{"formula": "Mo0.75Hf0.25Se2", "sg": "#160", "case": "random solid solution", "xc": "r2SCAN+rVV10", "average volume per atom [Å³/atom]": 21.5}
{"formula": "Cu2Hg0.5Mn0.5GeS4", "sg": "Pmn21", "case": "random alloy", "xc": "r2SCAN", "average volume per atom [Å³/atom]": 19.4}